Calculated properties

Within r2SCAN+D3(BJ)-ATM, Al4B4N4As3P (space group P-6m2) (+1.5% biaxial strain in the (0001) plane) is found to have an energy difference ΔE with respect to the unstrained lattice of 11.85 meV per atom and an average of the two in-plane principal stresses (tension taken as positive) of 7.846 GPa.